Simulation summary

Compound & Symmetry & Theory & Remark & Formation energy [eV per atom] \\
\hline
Al₆CuRh & P-6m2 & r²SCAN & - & -0.31 \\
ordered SnS₀.₇₅Te₀.₂₅ & Amm2 & PET-MAD-S 1.6 (machine-learned potential) & doubtful: it relaxed to a cell whose proportions differ from the given one's by over 8% & -0.38 \\
SnGa₂MgN₄ & Pmm2 & RPA@r2SCAN & - & -0.48 \\
InSc₂YC & P4/mmm & PBEsol & - & -0.66 \\
In4Al3P6Sb & R3m & PET-OMat-S (machine-learned potential) & - & -0.30 \\
PdTiSc₂ & P4/mmm & r²SCAN & - & -0.38 \\
ZnNi₂Ti & P4/mmm & RPA@r2SCAN & - & -0.34 \\
Zr₃TiC₃ & R3m & rMS-RPBEl & doubtful: it includes the strain energy of another functional's geometry & -0.78 \\